Calculated properties

## 2H-phase MoSe2 (P63/mmc) with 2.08% S-for-Se substitution (dopant concentration 6.7×10²⁰ cm⁻³), bulk layered crystal, periodic array of neutral dopants, at the undoped r2SCAN+rVV10 lattice, no spin-orbit coupling
TASK on r2SCAN+rVV10 geometries results
remark: the same calculation in HSE06 missed its lab check
computed doping-induced band gap change between the host-like band edges: 0.001 eV

## bare m-HfO2(001) surface, Cl atom (bonded to Ta; Cl-Ta 2.31 Å) of intact adsorbed TaCl5, coverage 0.95 per nm²
r2SCAN on r2SCAN+rVV10 geometries results
remark: the surface is metastable, as it has a lower form; at best metastable, as a reacted form is lower
ground-state partial charge on Cl from Bader analysis: -0.53 e
Cl Bader charge (core-hole state, incl. hole charge): 0.11 e
change in adsorbate Bader electron population from the ground state to the core-hole state (overestimates electron transfer): 0.29

## pristine (110) face of RuAl, ordered monolayer of the phosphonic acid C6H2F5O3P (R-PO(OH)2 → RPO3H* + ½ H2, R = pentafluorophenyl), 3.99 molecules per nm², 2 per cell
optB88-vdW on rev-vdW-DF2 geometries results
remark: this kind of calculation missed its lab check; r2SCAN+rVV10's magnetism here may be an artefact; such changes were mostly too negative; noisy by about 0.05 eV
overlayer-induced change in work function ΔW: -0.38 eV

## amorphous In-Zn mixed oxide with a molar In-to-Zn ratio of 1:5, Zn atom (with a share of the trapped electrons; neighbours O at 1.87 and 2.00 Å; nearest metal Zn at 2.35 Å; 1.99 Å from the defect) at an O vacancy holding one H (charge -1; as H on metal; the missing O was bonded to 1 In and 3 Zn; nearest metals Zn at 1.9 Å, Zn at 2.0 Å, Zn at 2.1 Å, In at 2.6 Å and Zn at 3.1 Å)
HSE06 on r2SCAN geometries results
remark: such values missed their lab check; a learned potential made the glass; metals trap two of the electrons, and in HSE06 such forms are almost never as stable as charge +1
⁶⁷Zn quadrupole coupling constant (C_Q): 42.9 MHz
EFG tensor asymmetry: 0.84

## a-Si3N4 with F and NH (rearranged structure), one impact of a neutral 25 eV Ne atom, incident along the normal, aimed at a point 0.1 Å from the highest Si atom, on a line that passes 0.69 Å from F 0.6 Å above the top and 0.10 Å from Si 0.8 Å below the top, slab at 0 K, depths below the host's highest atom, negative above it
r2SCAN molecular dynamics results
remark: one trajectory, not a mean; a learned potential made the glass
kinetic energy of the substrate at t = 249.1 fs: 7.26 eV

## amorphous mixed oxide of indium, gallium and zinc in the atomic proportions 5:1:6, O atom (bonded to 1 In, 1 Ga and 2 Zn at 1.86 to 2.24 Å), defect-free, quenched sample 5
LAK on r2SCAN geometries results
remark: such values missed their lab check; a learned potential made the glass
nuclear quadrupole coupling constant C_Q of ¹⁷O: -3.69 MHz

## initially bare amorphous InGaZnO4, then with 3.4 HBr per nm² added, recoil ejection of Br from the surface, kick along the outward normal to the Br atom, which has 1 Br-In bond to the surface and is outermost, 1.16 nm² cell at 0 K, one trajectory after a recoil of 4.614 eV
r2SCAN molecular dynamics results
remark: the fragment may still share charge with the slab where its flight was stopped; a learned potential made the glass
kinetic energy of Br along the surface normal at t = 155.8 fs: 0.98 eV

## copper dialuminide [I4/mcm, No. 140], randomly distributed Ge_Al substitutional defects, 11.9 per 100 lattice sites, or 18% of the Al sites
GGA-PBEsol results
density: 5.07 g/cm^3
volume dilatation referred to a perfect lattice of as many sites (uncertain by no less than 0.5 percentage points): 0.8 %

## HfSiO4 (amorphous), reaction Hf-O + HBr → Hf-Br + H-O of one molecule with one Hf-O bond, at one 2.01 Å bond picked for a low transition state, with the attacked Hf bonded to 6 O, and the leaving O to 1 Si and 1 Hf at an angle of 103° to the bond
rev-vdW-DF2 on r2SCAN+rVV10 geometries results
remark: the same calculation in r2SCAN+rVV10 missed its lab check on reaction energies; a learned potential made the glass; other bonds change too; the search is unsure in glasses with a metal; the molecule falls apart with no barrier; the attacked bond doesn't fully break
reaction energy relative to the gas-phase molecule and the pristine glass (negative = exothermic): -0.61 eV

## Al(N,N'-diisopropylacetamidinate)(CH3)* → Al(CH3)* + N,N'-diisopropylacetamidinate* on Al-terminated NiAl(100), iPr-amd: N,N'-diisopropylacetamidinate
harmonic transition-state theory on r2SCAN+rVV10//rev-vdW-DF2 results
remark: the same calculation in rev-vdW-DF2 missed its lab check on barriers; DFT didn't follow the whole path
200 °C forward rate constant, log10(k/s⁻¹): 1.7
300 °C forward rate constant, log10(k/s⁻¹): 3.7
400 °C forward rate constant, log10(k/s⁻¹): 5.0
log10(k_rev/s⁻¹) at 300 °C, per site at unit coverages: -2.1

## fluorinated MgO(111), with 13.1 F per nm², reaction Mg* + 2 F* + 2 HCl(g) → Mg vacancy + MgCl2(g) + 2 HF(g) at a top Mg atom (originally bonded to 3 O and 3 F), 1.22 nm² cell
HSE06-D3(BJ)//r2SCAN+rVV10 results
remark: r2SCAN+rVV10 missed its lab check on which materials etch
overall reaction energy, normalised to the number of atoms removed: 6.60 eV

## HfBr2(ads) → HfBr(ads) + Br(ads) on HfN(100) with mixed Hf/N termination
RPBE//rev-vdW-DF2 results
energy barrier for the surface reaction from the adsorbed initial state: 1.09 eV

## amorphous Ga-Zn mixed oxide with a molar Ga-to-Zn ratio of 1:5, O atom (neighbours Zn at 1.91 Å (which has 4 O), Zn at 1.92 Å (4 O), Zn at 1.99 Å (5 O), Zn at 2.05 Å (4 O)), defect-free, quenched sample 6, 1 eV broadening, energy scale calibrated to ZnO's measured peak
LAK with a full core hole on r2SCAN geometries results
remark: such values missed their lab check; a learned potential made the glass
photon energy of the 5th of 5 absorption maxima at the oxygen K edge: 547.4 eV

## substitutional C on the O site plus added H near the a-SiO2/a-InGaZnO4 heterointerface (interface model 2), 6.6 Å into the amorphous InGaZnO4 from interface 1
HSE results
remark: one site in one model
net spin polarization N↑ − N↓ in charge state +1: 0.00 μ_B

## surface reaction Si3H8(ad) → SiH3SiHSiH3(ad) + H(ad) on the Si termination of C54-TiSi2(111) in the presence of 15.4 preadsorbed F atoms per nm², 1.36 nm² cell
optB88-vdW//rev-vdW-DF2 results
remark: the same calculation in rev-vdW-DF2 missed its lab check on clean surfaces' barriers; the layer has a lower arrangement that the search missed; the surface itself rearranges; counts from the reactant's rearranged layer; the top may be too high, as its layer is in a higher form than the reactant's; may include a further rebuilding of the surface
Ea,app (from the gas-phase reactant): 1.82 eV

## (100)-oriented Si0.5Ge0.5 with a 2×1 surface whose dimer atoms each carry one Cl, etch step (*Si)GeCl3 + *Si-Cl → *Si-*Si + GeCl4(g), where the two that stay were already bonded before the step (GeCl4 leaving, with a neighbour's Cl; once the site has reacted with 2 HCl), at the Ge that starts bonded to Cl at 2.15, Cl at 2.15, Cl at 2.15 and Si at 2.43 Å, whose 2.43 Å bond breaks, 1.22 nm² cell
r2SCAN+rVV10 results
remark: includes the strain of a crowded layer; one random arrangement of the alloy
Ge-Cl distance at the transition state (a bond that the reaction forms): 2.41 Å
scissile Si–Cl bond length in the transition structure: 2.24 Å
scissile Ge–Si bond length in the transition structure: 4.09 Å